Calculated properties

monoclinic Li4C3 (C2/m)
functional: r2SCAN+rVV10
bulk modulus B_0: 64 GPa

Ge2AsS2 (C2/m)
functional: DFT (r2SCAN)
Fermi velocity (RMS average): 5.01 10⁵ m/s
plasma frequency along the a axis: 3.67 eV
ω_p (E ∥ b): 2.79 eV
c-axis plasma energy ħω_p: 1.54 eV
average in-plane plasma frequency (r2SCAN): 3.26 eV

triclinic Tl2Ba2Mg11Sb2F34 (P-1)
functional: DD-r2SCANH with spin-orbit coupling
DD-r2SCANH minimum direct gap minus fundamental gap: 0.05 eV

Pd2SiSe4 (I41/amd)
functional: r2SCAN+rVV10
formation enthalpy: -0.26 eV per atom

orthorhombic AgCd2Te2I (Cmc21)
functional: DFT (r2SCAN)
modulus of elasticity in shear: 10 GPa
modulus of elasticity in tension: 28 GPa

KMgInS3 (Cmcm)
functional: vdW-DF3-opt2
density: 3.08 g cm⁻³
energy relative to the most stable decomposition products: 96 meV/atom

tetragonal Li6Cd5SnSb4 (I-4)
functional: r2SCAN+rVV10
density: 5.39 g cm⁻³
energy relative to the most stable decomposition products: 65 meV/atom
cohesive energy per atom: 2.31 eV per atom
total density of states (TDOS) at E_F: 0.15 per eV per atom

rhombohedral Zr2AsTe2 (R-3m), spin-orbit: if heavy
functional: Eliashberg theory (on r2SCAN's linear response, with PBEsol's spin-orbit correction)
isotropic Migdal–Eliashberg critical temperature: 0.2 K
anisotropic Eliashberg Tc with the r2SCAN functional (incl. SOC correction, if any): 0.2 K
electron-phonon mass enhancement parameter λ: 0.39
logarithmic moment ω_log of the Eliashberg spectral function at the r2SCAN level, after any spin-orbit correction: 15.0 meV
Sommerfeld coefficient γ (r2SCAN, SOC-corrected where applicable): 5.45 mJ/(mol K²)
London magnetic penetration depth of the defect-free crystal (r2SCAN plus any SOC correction): 69 nm

rhombohedral La2Ti4O11 (R-3c)
functional: DFT (r2SCAN)
bulk modulus B_0: 180 GPa

α-GeTe
functional: r2SCAN+rVV10
frequency of the lowest Γ-point optical mode: 96 cm⁻¹
highest Γ-point phonon frequency including LO–TO splitting: 168 cm⁻¹
average polar-mode frequency ⟨ω⟩: 98 cm⁻¹

orthorhombic CdO2 (Pnnm)
functional: DFT (LDA)
modulus of elasticity in shear: 37 GPa
modulus of elasticity in tension: 103 GPa

tetragonal Ag2CdO4 (I41/amd)
functional: hybrid DFT (HSE06)
phonon thermal conductivity along a at 300 K from the BTE with HSE06 force constants: 22.52 W/m·K
BTE-calculated LTC along the b axis at 300 K using HSE06: 22.52 W/m·K
HSE06 κ_ph(300 K) along the crystallographic c axis from the Peierls–Boltzmann equation: 2.49 W/m·K
cutoff MFP giving half of the total lattice thermal conductivity at 300 K by the BTE with the HSE06 hybrid functional: 41.3 nm
Tr(κ_L)/3 of the isotope-pure crystal at 300 K from the phonon Boltzmann equation with HSE06: 16.11 W/m·K
HSE06-BTE ratio of four-phonon to total scattering for heat-conducting modes at T = 300 K: 10.0 %

ZrTi3 (Pmmn), (201) surface
functional: DFT (r2SCAN)
WF: 3.71 eV

tetragonal LiBa2GaP2Se (I-4m2), gap: G0W0, wavelength: 248, period: 100, width: 30, height: 150
functional: Meep, on r2SCAN with the gap of G₀W₀@r2SCAN
extinction ratio of the wire-grid polariser at a wavelength of 248 nm: 45.2 dB
pass-axis transmittance of the wire grid at 248 nm: 39 %

monoclinic NdHf3S6 (C2/m), (10-1) slab
functional: r2SCAN+rVV10
WF: 3.77 eV

tetragonal ordered Mg0.5Hg0.5In (P4/mmm)
functional: r2SCAN+rVV10
remark: with spin-orbit coupling
energy relative to the most stable decomposition products: 75 meV/atom